Computed values

DFT-PBEsol gives cubic perovskite AgNiF3 an electron effective mass m* of 0.44 m₀.
r2SCAN+D3(BJ) predicts that C3H5N9 in P-1, no. 2 ((001) biaxial strain, ε = +1%) has an electron effective mass m* of 2.40 m₀.
HSE06+D3 gives Sn4HfS4Se6 in P3m1, no. 156 an electron effective mass m* of 0.44 m₀.
DFT-r2SCAN gives MgHgZnTe3 in Imm2 (+3.6% shear strain between [010] and [001]) an electron effective mass m* of 0.10 m₀.